DFT results

Calculations on Zr5Si3 (space group I4/mcm) with r2SCAN yield a mass per unit volume of 5.90 g/cm³, a cohesive energy of 6.13 eV/atom and an electronic density of states at the Fermi level N(E_F) of 0.491 per eV per atom. Experiment gives Zr5Si3 (P63/mcm) a density of 5.99 g/cm³. Calculations on Sr2CrWO6 double perovskite (space group I4/m) with r2SCAN yield a mass per unit volume of 7.02 g/cm³, a cohesive energy of 6.03 eV/atom and an electronic density of states at the Fermi level N(E_F) of 0.16 per eV per atom. With r2SCAN, we obtain for Mo6Se7 (space group R3) a mass per unit volume of 6.28 g/cm³, a decomposition energy (negative if stable) of 154 meV atom⁻¹, a cohesive energy of 4.41 eV/atom and an electronic density of states at the Fermi level N(E_F) of 0.77 per eV per atom. With r2SCAN+rVV10, we obtain for RaZrO3 (space group Pm-3m) a mass per unit volume of 8.00 g/cm³, a decomposition energy (negative if stable) of -57 meV atom⁻¹ and a cohesive energy of 6.84 eV/atom.